m-HfO2, mercury on the hafnium site (Hg(Hf)), spin state with total moment 1 μB for defect charge +1 and 0 μB for defect charge 0 by DD-r2SCAN + one-dimensional multiphonon theory with HSE06 coupling (remark: the host also self-traps holes; such values missed their lab check badly, and real capture can be far faster) -> direct nonradiative multiphonon hole capture cross section at T = 300 K, initial charge state 0 1.1e-16 cm²
beta-Si3N4, nitrogen-on-silicon antisite defect (N(Si)), spin state with total moment 0 μB for defect charge -1 and 1 μB for defect charge -2 by r2SCAN + one-dimensional multiphonon theory with HSE06 coupling (remark: depends on where the coupling is taken; such values missed their lab check badly, and real capture can be far faster) -> direct NMP electron capture cross section, 300 K, charge state -1 5.6e-23 cm²
B1 MgO, sulfur on the oxygen site (S(O)), spin state with total moment 0 μB for defect charge +4 and 1 μB for defect charge +3 by HISS + one-dimensional multiphonon theory with HSE06 coupling (remark: a lower electronic state was found; one charge is never the lowest (negative U); an unsure charge correction; one vibration describes it poorly; from an extrapolated curve; other routes probably dominate; such values missed their lab check badly, and real capture can be far faster) -> direct NMP electron capture cross section, 300 K, charge state +4 5e-24 cm²
4H-SiC (P6_3mc, No. 186), interstitial tantalum (Ta(i)), spin state with total moment 1 μB for defect charge 0 and 0 μB for defect charge -1 by HSE06 + one-dimensional multiphonon theory (remark: such values missed their lab check badly, and real capture can be far faster) -> direct NMP electron capture cross section, 300 K, charge state 0 2e-15 cm², direct NMP electron capture cross section, 150 K, charge state 0 2.9e-15 cm², direct NMP electron capture cross section, 450 K, charge state 0 1.5e-15 cm², direct multiphonon rate coefficient for electron capture at T = 300 K into the defect with initial charge q = 0 3.9e-08 cm³/s, thermal activation energy of σn near 300 K, electron capture at q = 0 -0.02 eV